Simulation summary

With PET-OMat-S (machine-learned potential), we obtain for RbSc₅Te₂Se₆ (No. 8) a G_VRH of 18.56 GPa, a Young's modulus E in the Hill approximation of 47.12 GPa, a highest zone-center phonon frequency of the computed cell of 281.0 cm⁻¹, an excess enthalpy over a mechanical mixture of C2/m RbSc₅Te₈ and C2/m RbSc₅Se₈ of 10.64 meV per atom, a VRH Poisson's ratio of 0.270 and a polycrystalline longitudinal sound velocity of 3.661 km/s. With PET-OMat-S (machine-learned potential), we obtain for LaPdSiGe (No. 38) a G_VRH of 42.66 GPa, a Young's modulus E in the Hill approximation of 111.0 GPa, a highest zone-center phonon frequency of the computed cell of 324.1 cm⁻¹, an excess enthalpy over a mechanical mixture of Cmcm LaPdGe₂ and Cmcm LaPdSi₂ of 8.904 meV per atom, a VRH Poisson's ratio of 0.301 and a polycrystalline longitudinal sound velocity of 4.636 km/s. With PET-OMat-S (machine-learned potential), we obtain for Na₁₀CuAgAs₄ (No. 10) a G_VRH of 11.97 GPa, a Young's modulus E in the Hill approximation of 30.94 GPa, a highest zone-center phonon frequency of the computed cell of 273.7 cm⁻¹, an excess enthalpy over a mechanical mixture of R3̄m Na₅AgAs₂ and R3̄m Na₅CuAs₂ of 1.373 meV per atom, a VRH Poisson's ratio of 0.292 and a polycrystalline longitudinal sound velocity of 3.650 km/s. Calculations on Zr₃Mn₃Ge₂Si (No. 189) with MACE-MPA-0 (machine-learned potential) yield a G_VRH of 63.94 GPa, a Young's modulus E in the Hill approximation of 163.3 GPa, an elastic stiffness coefficient c11 of 188.9 GPa, an elastic stiffness coefficient c12 of 64.23 GPa, an elastic stiffness coefficient c13 of 106.6 GPa and an elastic stiffness coefficient c33 of 168.5 GPa.